{"compound": "ScLi(100) surface", "space_group": "P4/nmm", "system": "6.4 Å thick", "method": "r2SCAN", "density of states within about 0.2 eV of the Fermi energy [states/eV per atom]": 1.029}
{"compound": "Sn2SiGe3", "space_group": "Cm", "method": "SevenNet-l3i5 (machine-learned potential)", "K0 [GPa]": 58}
{"compound": "ordered Sn0.5Ge0.5O2", "space_group": "P2_1/c", "method": "PBE0", "theoretical widest DOS gap near the Fermi level EF [eV]": 2.931, "theoretical electronic gap between occupied and empty levels [eV]": 2.931}
{"compound": "ZrPCl", "space_group": "P3m1", "system": "neutral V_Cl center, (0001)-oriented, in-plane biaxial strain of +2.4%, supercell size 27 atoms", "method": "optB88-vdW", "remark": "doubtful: the moment doesn't fit the electron count, so bands are partly filled on this k-mesh", "total spin magnetic moment of the cell [μ_B]": 0.852, "largest local magnetic moment (spin contribution) [μ_B]": 0.078}
{"compound": "Sn2Pd2TiZr", "space_group": "P-4m2", "method": "PBE", "remark": "doubtful: it includes the strain energy of another functional's geometry", "E_mix (ref. TiPdSn and ZrPdSn, both F-43m) [meV atom⁻¹]": 11.51}
{"compound": "GaInPAs(010) surface", "space_group": "Pm", "system": "18.3 Å thick", "method": "PBE", "theoretical lowest direct bandgap [eV]": 1.025}
{"compound": "hexagonal-diamond Ge", "space_group": "P63/mmc", "system": "(0001) surface, 6.6 Å film, hydrogen-capped", "method": "r2SCAN", "slab thickness between the outermost non-H nuclei [Å]": 4.036, "minimum pair distance r_min (H atoms omitted) [Å]": 2.438}
{"compound": "AlSb", "space_group": "F-43m", "system": "(110) surface, 8.8 Å film", "method": "SCAN", "ionization energy [eV]": 5.1, "observed": "ionisation energy = 5.15 eV (single crystal, (110) face, photoelectric threshold)"}
{"compound": "B2NP", "space_group": "R3m", "method": "LDA", "remark": "doubtful: it includes the strain energy of another functional's geometry", "formation energy per atom [eV/atom]": -0.4}
{"compound": "PtRh(11-20) surface", "space_group": "R-3m", "system": "5.5 Å thick", "method": "PBEsol", "mean nearest-neighbor separation [Å]": 2.605, "film thickness measured between the outermost atomic centers [Å]": 3.955, "shortest nearest-neighbor distance [Å]": 2.595}
{"compound": "alpha-Ga2O3", "space_group": "R-3c", "method": "HSE06@PBE", "theoretical band gap [eV]": 4.0, "observed": "band gap = 5.1 eV (α, corundum)"}
{"compound": "ZnCd2Te3", "space_group": "P3m1", "method": "HSE06", "theoretical band gap [eV]": 1.6}